DFT results

Crystal & Space group & Functional & Remark & Excess enthalpy over a mechanical mixture of Immm Na$_{6}$TePo$_{2}$ and Immm Li$_{6}$TePo$_{2}$ [meV/atom] \\
\hline
Na3Li3TePo2 & Imm2 & LC-ωPBE & doubtful: it includes the strain energy of another functional's geometry & 50.07 \\